Simulation summary

Crystal, Space group, Case, Method, Mean electron mass [electron masses], expt.
rh-In2O3, -, (0001) plane strained biaxially by +1.2%, PBEsol, 0.12, unstrained In2O3 (Ia-3): electron mass = 0.3 m_e (density-of-states)
B6Sb, R-3m, -, revPBE, 0.22, -
hexagonal ordered Cs0.5Rb0.5MgI3, No. 187, -, LDA, 0.48, -
Cd3SeTe2, Imm2, -, r²SCAN+rVV10, 0.09, -
rhombohedral ordered AlTe0.5Se0.5, No. 160, -, LDA, 0.33, -
monoclinic LiPSe2, No. 9, -, PBE, 0.39, -
HfTiO4, Pmn21, +1.12% shear strain between [001] and [010], LDA, 0.93, -
chalcostibite-type CuSbSe2, -, (001) plane strained biaxially by +3%, GLLB-SC, 0.38, -